| formula | space group | case | functional | remark | result |
|---|---|---|---|---|---|
| IGZO | R3m, #160 | Mg(Ga) defect, ordered model, charge -1, no free-carrier scattering, 1e20 defects/cm³ | HSE06 (partly with r2SCAN force constants) + T-matrix and Boltzmann transport | the same calculation in r2SCAN missed its lab check on dopants that give free carriers; the defect's scattering is probably a little low; the real, disordered material conducts heat much less well | avg. phonon-defect relaxation rate 1/τ_def (f = 1.5 THz) 0.43 ns⁻¹ |
| zinc-blende ZnTe | - | Fe(Zn) defect, neutral, 4 unpaired electrons, 1e20 defects/cm³ | r2SCAN + T-matrix and Boltzmann transport | this method missed its lab check; leaves out scattering by the defect's spin or reorientation | avg. phonon-defect relaxation rate 1/τ_def (f = 0.5 THz) 0.024 ns⁻¹; avg. phonon-defect relaxation rate 1/τ_def (f = 1 THz) 0.58 ns⁻¹; avg. phonon-defect relaxation rate 1/τ_def (f = 1.5 THz) 4.5 ns⁻¹; avg. phonon-defect relaxation rate 1/τ_def (f = 2 THz) 5.9 ns⁻¹ |
| wurtzite zinc monoxide | P6_3mc, #186 | Au(Zn) defect, charge +1, Au relaxed off the site, no free-carrier scattering, 1e20 defects/cm³ | HSE06 (partly with r2SCAN force constants) + T-matrix and Boltzmann transport | the same calculation in r2SCAN missed its lab check on dopants that give free carriers; the defect's scattering is probably a little low; the longest shear waves are probably too slow | avg. phonon-defect relaxation rate 1/τ_def (f = 0.5 THz) 0.074 ns⁻¹; avg. phonon-defect relaxation rate 1/τ_def (f = 1 THz) 1.6 ns⁻¹ |
| 3C-SiC | F-43m | interstitial Pt, charge +2, no free-carrier scattering, 1e20 defects/cm³ | PBEsol (partly with r2SCAN force constants) + T-matrix and Boltzmann transport | the same calculation in r2SCAN missed its lab check on dopants that give free carriers; the defect's scattering is probably a little low; from a small supercell, whose images affect the defect strongly | avg. phonon-defect relaxation rate 1/τ_def (f = 2 THz) 15 ns⁻¹; avg. phonon-defect relaxation rate 1/τ_def (f = 3 THz) 670 ns⁻¹; avg. phonon-defect relaxation rate 1/τ_def (f = 4 THz) 130 ns⁻¹; avg. phonon-defect relaxation rate 1/τ_def (f = 6 THz) 82 ns⁻¹; avg. phonon-defect relaxation rate 1/τ_def (f = 8 THz) 170 ns⁻¹; avg. phonon-defect relaxation rate 1/τ_def (f = 12 THz) 160 ns⁻¹ |
| AlSb | F-43m | S on Sb's site, charge +1, no free-carrier scattering, 1e20 defects/cm³ | r2SCAN + T-matrix and Boltzmann transport | this method missed its lab check on dopants that give free carriers; the defect's scattering is probably a little low | avg. phonon-defect relaxation rate 1/τ_def (f = 0.5 THz) 0.037 ns⁻¹; avg. phonon-defect relaxation rate 1/τ_def (f = 1 THz) 0.63 ns⁻¹; avg. phonon-defect relaxation rate 1/τ_def (f = 1.5 THz) 5.0 ns⁻¹; avg. phonon-defect relaxation rate 1/τ_def (f = 2 THz) 26 ns⁻¹; avg. phonon-defect relaxation rate 1/τ_def (f = 3 THz) 82 ns⁻¹ |
| zinc-blende ZnSe | F-43m, #216 | P(Zn) defect, charge +1, no free-carrier scattering, 1e20 defects/cm³ | PBEsol (partly with r2SCAN force constants) + T-matrix and Boltzmann transport | the same calculation in r2SCAN missed its lab check on dopants that give free carriers; the defect's scattering is probably a little low; from a small supercell, whose images affect the defect strongly | avg. phonon-defect relaxation rate 1/τ_def (f = 0.5 THz) 1.3 ns⁻¹; avg. phonon-defect relaxation rate 1/τ_def (f = 1 THz) 90 ns⁻¹; avg. phonon-defect relaxation rate 1/τ_def (f = 1.5 THz) 110 ns⁻¹; avg. phonon-defect relaxation rate 1/τ_def (f = 2 THz) 44 ns⁻¹; avg. phonon-defect relaxation rate 1/τ_def (f = 3 THz) 20 ns⁻¹ |
| wurtzite aluminium nitride | P6_3mc, #186 | Co(Al) defect, charge +2, no free-carrier scattering, 1e20 defects/cm³ | PBEsol (partly with r2SCAN force constants) + T-matrix and Boltzmann transport | the same calculation in r2SCAN missed its lab check on dopants that give free carriers; the defect's scattering is probably a little low; from a small supercell, whose images affect the defect strongly | avg. phonon-defect relaxation rate 1/τ_def (f = 2 THz) 0.43 ns⁻¹; avg. phonon-defect relaxation rate 1/τ_def (f = 3 THz) 2.7 ns⁻¹; avg. phonon-defect relaxation rate 1/τ_def (f = 4 THz) 13 ns⁻¹; avg. phonon-defect relaxation rate 1/τ_def (f = 6 THz) 150 ns⁻¹; avg. phonon-defect relaxation rate 1/τ_def (f = 8 THz) 110 ns⁻¹; avg. phonon-defect relaxation rate 1/τ_def (f = 12 THz) 170 ns⁻¹ |
| monoclinic hafnium(IV) oxide | - | P(O) defect, threefold O site, charge -1, P relaxed off the site, no free-carrier scattering, 1e20 defects/cm³ | HSE06 (partly with r2SCAN force constants) + T-matrix and Boltzmann transport | the same calculation in r2SCAN missed its lab check on dopants that give free carriers; the defect's scattering is probably a little low; the host's anharmonic force constants fit less well than usual | avg. phonon-defect relaxation rate 1/τ_def (f = 1.5 THz) 5.9 ns⁻¹; avg. phonon-defect relaxation rate 1/τ_def (f = 2 THz) 37 ns⁻¹; avg. phonon-defect relaxation rate 1/τ_def (f = 3 THz) 86 ns⁻¹; avg. phonon-defect relaxation rate 1/τ_def (f = 4 THz) 83 ns⁻¹; avg. phonon-defect relaxation rate 1/τ_def (f = 6 THz) 130 ns⁻¹; avg. phonon-defect relaxation rate 1/τ_def (f = 8 THz) 140 ns⁻¹ |
| rock-salt magnesium monoxide | - | B(O) defect, neutral, 3 unpaired electrons, 1e20 defects/cm³ | PBEsol (partly with r2SCAN force constants) + T-matrix and Boltzmann transport | the same calculation in r2SCAN missed its lab check; leaves out scattering by the defect's spin or reorientation | avg. phonon-defect relaxation rate 1/τ_def (f = 2 THz) 0.091 ns⁻¹; avg. phonon-defect relaxation rate 1/τ_def (f = 3 THz) 0.56 ns⁻¹; avg. phonon-defect relaxation rate 1/τ_def (f = 4 THz) 2.2 ns⁻¹; avg. phonon-defect relaxation rate 1/τ_def (f = 6 THz) 20 ns⁻¹; avg. phonon-defect relaxation rate 1/τ_def (f = 8 THz) 130 ns⁻¹; avg. phonon-defect relaxation rate 1/τ_def (f = 12 THz) 140 ns⁻¹ |
| β-gallium sesquioxide | C2/m, #12 | S(O) defect, threefold (two octahedral Ga neighbors) O site, charge +2, S relaxed off the site, no free-carrier scattering, 1e20 defects/cm³ | r2SCAN + T-matrix and Boltzmann transport | this method missed its lab check on dopants that give free carriers; the defect's scattering is probably a little low; the longest shear waves are probably too slow | avg. phonon-defect relaxation rate 1/τ_def (f = 1 THz) 0.81 ns⁻¹ |
| zinc-blende gallium monoarsenide | F-43m, #216 | Ir(Ga) defect, charge +1, 1 unpaired electron, no free-carrier scattering, 1e20 defects/cm³ | HSE06 (partly with r2SCAN force constants) + T-matrix and Boltzmann transport | the same calculation in r2SCAN missed its lab check on dopants that give free carriers; the defect's scattering is probably a little low; leaves out scattering by the defect's spin or reorientation; rough, as its electronic state depends on the k-points | avg. phonon-defect relaxation rate 1/τ_def (f = 0.5 THz) 2.0 ns⁻¹; avg. phonon-defect relaxation rate 1/τ_def (f = 1 THz) 420 ns⁻¹; avg. phonon-defect relaxation rate 1/τ_def (f = 1.5 THz) 79 ns⁻¹; avg. phonon-defect relaxation rate 1/τ_def (f = 2 THz) 78 ns⁻¹; avg. phonon-defect relaxation rate 1/τ_def (f = 3 THz) 55 ns⁻¹; avg. phonon-defect relaxation rate 1/τ_def (f = 4 THz) 36 ns⁻¹ |
| BN | F-43m | interstitial Zn, neutral, 1e20 defects/cm³ | HSE06 (partly with r2SCAN force constants) + T-matrix and Boltzmann transport | the same calculation in r2SCAN missed its lab check; from a small supercell, whose images affect the defect strongly | avg. phonon-defect relaxation rate 1/τ_def (f = 3 THz) 4.6 ns⁻¹; avg. phonon-defect relaxation rate 1/τ_def (f = 4 THz) 28 ns⁻¹; avg. phonon-defect relaxation rate 1/τ_def (f = 6 THz) 710 ns⁻¹; avg. phonon-defect relaxation rate 1/τ_def (f = 8 THz) 330 ns⁻¹; avg. phonon-defect relaxation rate 1/τ_def (f = 12 THz) 210 ns⁻¹; avg. phonon-defect relaxation rate 1/τ_def (f = 16 THz) 220 ns⁻¹ |
| monoclinic zirconium(IV) oxide | - | Fe(Zr) defect, charge -1, 5 unpaired electrons, no free-carrier scattering, 1e20 defects/cm³ | HSE06 (partly with r2SCAN force constants) + T-matrix and Boltzmann transport | the same calculation in r2SCAN missed its lab check on dopants that give free carriers; the defect's scattering is probably a little low; leaves out scattering by the defect's spin or reorientation; the host's anharmonic force constants fit less well than usual | avg. phonon-defect relaxation rate 1/τ_def (f = 1.5 THz) 3.5 ns⁻¹; avg. phonon-defect relaxation rate 1/τ_def (f = 2 THz) 17 ns⁻¹; avg. phonon-defect relaxation rate 1/τ_def (f = 3 THz) 83 ns⁻¹; avg. phonon-defect relaxation rate 1/τ_def (f = 4 THz) 60 ns⁻¹; avg. phonon-defect relaxation rate 1/τ_def (f = 6 THz) 61 ns⁻¹; avg. phonon-defect relaxation rate 1/τ_def (f = 8 THz) 77 ns⁻¹ |
| wurtzite indium mononitride | - | Ta(In) defect, charge +2, no free-carrier scattering, 1e20 defects/cm³ | HSE06 (partly with r2SCAN force constants) + T-matrix and Boltzmann transport | the same calculation in r2SCAN missed its lab check on dopants that give free carriers; the defect's scattering is probably a little low; from a small supercell, whose images affect the defect strongly | avg. phonon-defect relaxation rate 1/τ_def (f = 0.5 THz) 0.012 ns⁻¹; avg. phonon-defect relaxation rate 1/τ_def (f = 1 THz) 0.21 ns⁻¹; avg. phonon-defect relaxation rate 1/τ_def (f = 1.5 THz) 1.2 ns⁻¹; avg. phonon-defect relaxation rate 1/τ_def (f = 2 THz) 4.2 ns⁻¹; avg. phonon-defect relaxation rate 1/τ_def (f = 3 THz) 21 ns⁻¹; avg. phonon-defect relaxation rate 1/τ_def (f = 4 THz) 26 ns⁻¹ |
| rutile tin(IV) oxide | - | C(O) defect, charge -1, 1 unpaired electron, no free-carrier scattering, 1e20 defects/cm³ | HSE06 (partly with r2SCAN force constants) + T-matrix and Boltzmann transport | the same calculation in r2SCAN missed its lab check on dopants that give free carriers; the defect's scattering is probably a little low; leaves out scattering by the defect's spin or reorientation | avg. phonon-defect relaxation rate 1/τ_def (f = 1.5 THz) 0.24 ns⁻¹; avg. phonon-defect relaxation rate 1/τ_def (f = 2 THz) 0.81 ns⁻¹; avg. phonon-defect relaxation rate 1/τ_def (f = 3 THz) 8.7 ns⁻¹; avg. phonon-defect relaxation rate 1/τ_def (f = 4 THz) 24 ns⁻¹; avg. phonon-defect relaxation rate 1/τ_def (f = 6 THz) 26 ns⁻¹; avg. phonon-defect relaxation rate 1/τ_def (f = 8 THz) 58 ns⁻¹ |
| zinc-blende aluminum monophosphide | - | La(Al) defect, neutral, 1e20 defects/cm³ | r2SCAN + T-matrix and Boltzmann transport | this method missed its lab check | avg. phonon-defect relaxation rate 1/τ_def (f = 1 THz) 14 ns⁻¹; avg. phonon-defect relaxation rate 1/τ_def (f = 1.5 THz) 160 ns⁻¹; avg. phonon-defect relaxation rate 1/τ_def (f = 2 THz) 38 ns⁻¹; avg. phonon-defect relaxation rate 1/τ_def (f = 3 THz) 73 ns⁻¹; avg. phonon-defect relaxation rate 1/τ_def (f = 4 THz) 100 ns⁻¹; avg. phonon-defect relaxation rate 1/τ_def (f = 6 THz) 89 ns⁻¹ |
| alpha-aluminum(III) oxide | - | C(Al) defect, charge -1, no free-carrier scattering, 1e20 defects/cm³ | r2SCAN + T-matrix and Boltzmann transport | this method missed its lab check on dopants that give free carriers; the defect's scattering is probably a little low | avg. phonon-defect relaxation rate 1/τ_def (f = 2 THz) 0.85 ns⁻¹; avg. phonon-defect relaxation rate 1/τ_def (f = 3 THz) 4.5 ns⁻¹; avg. phonon-defect relaxation rate 1/τ_def (f = 4 THz) 17 ns⁻¹; avg. phonon-defect relaxation rate 1/τ_def (f = 6 THz) 170 ns⁻¹; avg. phonon-defect relaxation rate 1/τ_def (f = 8 THz) 170 ns⁻¹; avg. phonon-defect relaxation rate 1/τ_def (f = 12 THz) 190 ns⁻¹ |